When Mg4MoRh5 in P4/mmm is calculated with r²SCAN, the bulk modulus is 146 GPa.
When monoclinic RuMgNd2O6 in P21/c is calculated with r²SCAN, the bulk modulus is 168 GPa.
We ran r²SCAN on Sr6Al7O16F in I-42d and found that its bulk modulus is 106 GPa.
When triclinic Zn2MnAs2O8 in P-1 is calculated with r2SCAN+U, the bulk modulus is 83 GPa.
We ran r²SCAN on orthorhombic ZnIrZr in Cmcm and found that its bulk modulus is 172 GPa.
When monoclinic Sn2In2Au3 in C2/m is calculated with r²SCAN, the bulk modulus is 60 GPa.
When monoclinic Mo2Gd2C3 in C2/m is calculated with r²SCAN, the bulk modulus is 158 GPa.
When triclinic CuLi6B4O10 in P-1 is calculated with r²SCAN, the bulk modulus is 68 GPa.
We ran r²SCAN on cubic WCaBa2O6 in Fm-3m and found that its bulk modulus is 125 GPa.
When hexagonal Au7Mg12Ca2 in P-6 is calculated with r²SCAN, the bulk modulus is 62 GPa.
We ran r²SCAN on orthorhombic RuTa3 in Immm and found that its bulk modulus is 238 GPa.
When triclinic C10H8Cl2CuN2 in P-1 is calculated with r2SCAN+rVV10, the bulk modulus is 16 GPa.
We ran r²SCAN on cubic ordered In0.125Ga0.875As in F-43m and found that its bulk modulus is 70 GPa.
We ran r²SCAN on rhombohedral PdMnTi2Sb2 in R3m and found that its bulk modulus is 100 GPa.
We ran r²SCAN on orthorhombic Sn5Sr3 in Cmcm and found that its bulk modulus is 36 GPa.
When trigonal WGaBiO6 in P-31c is calculated with r²SCAN, the bulk modulus is 151 GPa.